DFT results

r2SCAN+rVV10 gives KMgScS3 [No. 11] a mean electron mass of 1.00 m_e.

r2SCAN+rVV10 predicts that Na4La3CeS8 [No. 166] has a mean electron mass of 1.10 m_e.

r2SCAN+U gives Na2SrUBr8 [No. 10] a mean electron mass of 14.00 m_e.

r²SCAN gives SmHoO2Se [P21/m] a mean electron mass of 0.70 m_e.

r2SCAN+U+rVV10 gives Ni5(TeO3)4Br2 [No. 15] a mean electron mass of 15.00 m_e.

r²SCAN predicts that LiSrN [P42/mmc] has a mean electron mass of 0.28 m_e.

r²SCAN gives AgInHfS3 [No. 63] a mean electron mass of 0.49 m_e.

r2SCAN+rVV10 gives Cd[B(OH)4]2·2H2O [P2/c] a mean electron mass of 0.54 m_e.

r2SCAN+U gives Sr2TiTaO6 [No. 2] a mean electron mass of 0.74 m_e.

r²SCAN gives ruthenium ditelluride [No. 205] a mean electron mass of 0.29 m_e.

r²SCAN gives Y3Cu3Sb4 [No. 220] a mean electron mass of 0.29 m_e.

r2SCAN+rVV10 gives C18H12O6Si [P-1] a mean electron mass of 31.00 m_e.

r2SCAN+rVV10 predicts that Hg2OI [C2/c] has a mean electron mass of 0.62 m_e.

r2SCAN+U predicts that Ba2CuMn2F14 [No. 15] has a mean electron mass of 7.90 m_e.

r2SCAN+rVV10 predicts that TlRhF6 [C2/m] has a mean electron mass of 1.10 m_e.

r2SCAN+rVV10 gives Cd4BeTe5 [No. 82] a mean electron mass of 0.13 m_e.

r²SCAN predicts that Na3Mg2SbO6 [No. 12] has a mean electron mass of 0.42 m_e.

r²SCAN gives Rb2Sr2(CO3)3 [No. 199] a mean electron mass of 0.71 m_e.

r2SCAN+U+rVV10 gives Fr2MnI5 [No. 107] a mean electron mass of 1.80 m_e.

r²SCAN gives Sr2GaSbS5 [No. 36] a mean electron mass of 0.39 m_e.

r2SCAN+rVV10 gives Sr4OI6 [No. 186] a mean electron mass of 0.92 m_e.

r²SCAN predicts that weberite strontium pyroantimonate has a mean electron mass of 0.34 m_e.

r2SCAN+rVV10 predicts that Cs2ReI4Cl2 [No. 12] has a mean electron mass of 6.40 m_e.

r2SCAN+rVV10 gives Co(NH3)6(SeCN)Cl2 [No. 12] a mean electron mass of 13.00 m_e.